DFT results

According to BEEF-vdW, Sc₅SbTe₄ [I4/m] has a density of states within about 0.4 eV of the Fermi energy of 0.764 states/eV per atom. At the r2SCAN+D3(BJ)-ATM level, a neutral Zn vacancy (site 1 of 2) in Mg3Zn4O7 [C2/m] (42-atom cell, from the pure elements) shows a formation enthalpy of 5.25 eV.